* SnTi$_2$Ba$_3$O$_9$ (No. 123), at 4 GPa: r2SCAN theoretical band gap 2.17 eV
* Sc$_2$InN$_3$ (No. 164), using the YSc$_2$N$_3$ cell parameters: PBE theoretical band gap 1.00 eV
* Al$_4$AsSb$_3$ (No. 160), biaxially strained by +3% in the (0001) plane: PET-OMat-S+D3(BJ) (machine-learned potential) volume 28.7 Å³ per atom
* CdI2-type manganese diiodide, at 4 GPa: rev-vdW-DF2 (remark: not the ground state) lowest optical phonon at the zone centre (negative if imaginary) 78.19 cm⁻¹
* anti-CdI2-type dititanium monoxide, biaxially strained by -1.5% in the (0001) plane: PBEsol density of states within about 0.2 eV of the Fermi level 0.367 states/eV per atom
* aluminum monophosphide (AlP) (No. 187): RPBE density of states within about 0.2 eV of the Fermi level 0.308 states/eV per atom, mean Fermi velocity 11.29 10⁵ m/s
* Sc4InN5 (R-3m): PET-OMAD-S (machine-learned potential) formation energy -1.63 eV per atom
* SnNiPF (P4/mmm), at 8 GPa: LDA net magnetic moment 0.17 μB per atom
* HgSrBaP$_2$ (No. 156): PET-OMAD-S (machine-learned potential) lowest optical phonon at the zone centre (negative if imaginary) 54.37 cm⁻¹
* β′-CdAg: PBE density of states within about 0.2 eV of the Fermi level 0.263 states/eV per atom, mean Fermi velocity 14.40 10⁵ m/s, shear modulus (Hill average) 16.72 GPa, Young's modulus (Hill average) 46.68 GPa, elastic constant C11 77.48 GPa, elastic constant C12 73.05 GPa
* SnCa$_6$GeO$_2$ (No. 123): PBE+D3(BJ) (remark: doubtful) shear modulus (Hill average) 50.39 GPa, Young's modulus (Hill average) 118.7 GPa, elastic constant C11 131.4 GPa, elastic constant C12 22.56 GPa, elastic constant C13 30.37 GPa, elastic constant C33 124.0 GPa
* hexagonal zinc monoselenide: GW (G0W0 from PBE) theoretical smallest direct gap 2.655 eV [observed: band gap = 2.79 eV (wurtzite, 300 K, direct, light polarized normal to c, photoconductivity)]
* Zn$_3$Mg$_2$O$_5$ (No. 8), biaxially strained by -0.5% in the (001) plane: PBE (remark: doubtful) hole mass (harmonic mean over directions) 0.727 m_e
* TaRuCo2 (P4/mmm), +1.5% shear strain between [001] and [110]: LAK density of states within about 0.2 eV of the Fermi level 0.844 states/eV per atom, mean Fermi velocity 3.372 10⁵ m/s, energy relative to the unstrained cell 1.594 meV/atom, shear stress 2.601 GPa
* Pd$_2$GeSi (No. 123), using the Ni$_2$GeSi cell parameters: AM05 (remark: doubtful: it relaxed to a cell whose proportions differ from the given one's by over 8%) density of states within about 0.2 eV of the Fermi level 0.280 states/eV per atom, mean Fermi velocity 8.912 10⁵ m/s
* alpha-elemental boron (No. 166), +1.5% uniaxial strain parallel to [1$\bar{1}$00]: r2SCAN (remark: without LO-TO splitting) highest zone-center phonon frequency 1186 cm⁻¹